Calculated properties

With scalar-relativistic PBE0, we obtain for a single gas-phase pair of neutral S and W atoms (lowest electronic state found, head-on collision, vs. center-of-mass energy) (remark: not checked against measurements; lacks spin-orbit coupling, which matters here) a minimum approach distance at an energy of 1 eV of 1.647 Å, a minimum approach distance at an energy of 3 eV of 1.597 Å, a minimum approach distance at an energy of 10 eV of 1.479 Å, a minimum approach distance at an energy of 30 eV of 1.301 Å, a minimum approach distance at an energy of 100 eV of 1.048 Å and a minimum approach distance at an energy of 300 eV of 0.815 Å.
With scalar-relativistic r²SCAN, we obtain for a single gas-phase pair of neutral P and Cu atoms (lowest electronic state found, head-on collision, vs. center-of-mass energy) (remark: not checked against measurements) a minimum approach distance at an energy of 1000 eV of 0.4703 Å and a minimum approach distance at an energy of 3000 eV of 0.3153 Å.
With scalar-relativistic MP2, we obtain for a single gas-phase pair of neutral Ni and Os atoms (lowest electronic state found, head-on collision, vs. center-of-mass energy) (remark: not checked against measurements; lacks spin-orbit coupling, which matters here; less sure, as one determinant describes the pair poorly) a minimum approach distance at an energy of 1 eV of 1.677 Å and a minimum approach distance at an energy of 3 eV of 1.633 Å.
With scalar-relativistic ωB97M-V, we obtain for an isolated pair of neutral Rb and La atoms (lowest electronic state found, head-on collision, by centre-of-mass energy) (remark: not checked against measurements) a minimum approach distance at an energy of 1000 eV of 0.699 Å and a minimum approach distance at an energy of 3000 eV of 0.4953 Å.
Calculations on a single gas-phase pair of neutral H and Na atoms (lowest electronic state found, head-on collision, vs. center-of-mass energy) with scalar-relativistic PBE0 (remark: not checked against measurements) yield a minimum approach distance at an energy of 1 eV of 1.193 Å, a minimum approach distance at an energy of 3 eV of 1.057 Å, a minimum approach distance at an energy of 10 eV of 0.795 Å, a minimum approach distance at an energy of 30 eV of 0.520 Å, a minimum approach distance at an energy of 100 eV of 0.3238 Å and a minimum approach distance at an energy of 300 eV of 0.1961 Å.
With scalar-relativistic CCSD(T), we obtain for a single gas-phase pair of neutral C and Se atoms (lowest electronic state found, head-on collision, vs. center-of-mass energy) (remark: not checked against measurements) a minimum approach distance at an energy of 1 eV of 1.279 Å, a minimum approach distance at an energy of 3 eV of 1.243 Å, a minimum approach distance at an energy of 10 eV of 1.153 Å, a minimum approach distance at an energy of 30 eV of 1.010 Å, a minimum approach distance at an energy of 100 eV of 0.789 Å and a minimum approach distance at an energy of 300 eV of 0.567 Å.
Calculations on a single gas-phase pair of neutral Cu and Ag atoms (lowest electronic state found, head-on collision, vs. center-of-mass energy) with scalar-relativistic r²SCAN (remark: not checked against measurements) yield a minimum approach distance at an energy of 1 eV of 1.818 Å, a minimum approach distance at an energy of 3 eV of 1.723 Å, a minimum approach distance at an energy of 10 eV of 1.549 Å, a minimum approach distance at an energy of 30 eV of 1.338 Å, a minimum approach distance at an energy of 100 eV of 1.081 Å and a minimum approach distance at an energy of 300 eV of 0.841 Å.
With scalar-relativistic r²SCAN, we obtain for a single gas-phase pair of neutral Mo and Au atoms (lowest electronic state found, head-on collision, vs. center-of-mass energy) (remark: not checked against measurements) a minimum approach distance at an energy of 1 eV of 1.974 Å, a minimum approach distance at an energy of 3 eV of 1.881 Å, a minimum approach distance at an energy of 10 eV of 1.700 Å, a minimum approach distance at an energy of 30 eV of 1.477 Å, a minimum approach distance at an energy of 100 eV of 1.205 Å and a minimum approach distance at an energy of 300 eV of 0.969 Å.